DFT results

| formula | symmetry | functional | spin-wave stiffness [meV Å²] | exchange stiffness A [pJ/m] |
|---|---|---|---|---|
| RhPd6Pt5 | Immm | r²SCAN | 526 | 6.5 |